- (101)-oriented Ruddlesden-Popper Sr₂TiO₄ surface, top layer half a layer of O, then Sr, from the bulk band edges: r2SCAN electron affinity 2.12 eV
- Ba3In(BO3)3 [R-3], (10-11) surface, ending in half a plane of InO2 over 2 O, from the bulk band edges: HSE06 electron affinity 1.57 eV
- (010)-oriented BiS₂ surface [C2/m], top layer BiS₂, then BiS₂, from the bulk band edges: HSE06 electron affinity 3.86 eV
- (010)-oriented CsSbSe₂ surface [P2₁/c], top layer half a layer of Se, then Sb, Se, Cs, Cs, Se, Sb, 2 Se and Sb, from the bulk band edges: r2SCAN+rVV10 electron affinity 4.13 eV
- (210)-oriented MgNiO₂ surface [P4/mmm], top layer NiO, then MgO, from the bulk band edges: HSE06 electron affinity 1.41 eV
- (100)-oriented Sr(OH)₂ surface [Pnma], top layer H, then H and O, from the bulk band edges: HSE06 electron affinity 0.06 eV
- Ag2Al2TeS3 [C2], (20-1) surface, ending in Ag over S, from the bulk band edges: r2SCAN electron affinity 3.79 eV
- (11-20)-oriented TlMnAs₃S₆ surface [P31c], top layer S, then As, S, S (out of AsS), As and TlMnS, from the bulk band edges: r2SCAN electron affinity 4.06 eV
- In2Te3 [Imm2], (010) surface, ending in half a plane of Te over Te and In, from the bulk band edges: r2SCAN+rVV10 electron affinity 4.65 eV
- spinel MgSc2Se4 [Fd-3m], (111) surface, ending in half a plane of Sc over Mg, from the bulk band edges: r2SCAN electron affinity 3.90 eV
- (011)-oriented Co₂(SeO₃)F₂ surface [Pnma], top layer O, then Se, from the bulk band edges: r2SCAN+U electron affinity 2.95 eV
- (001)-oriented AuGeP surface [C2], top layer Ge, then Au, from the bulk band edges: r2SCAN electron affinity 4.24 eV
- BaCu2S2 [Pnma], (210) surface, ending in Cu over Cu and Ba, from the bulk band edges: r2SCAN electron affinity 2.36 eV
- (101)-oriented CH₃NH₃AsO₂·H₂O surface [P2₁], top layer 2 H, then O, from the bulk band edges: r2SCAN+rVV10 electron affinity 0.68 eV
- Mg6SnO8 [Fm-3m], (100) surface, ending in Mg2SnO4 over O, from the bulk band edges: r2SCAN electron affinity 1.23 eV
- (100)-oriented Sr₂GaSbO₆ surface [I4/m], top layer 2 O, then Sr₂GaSbO₂, from the bulk band edges: r2SCAN electron affinity 4.77 eV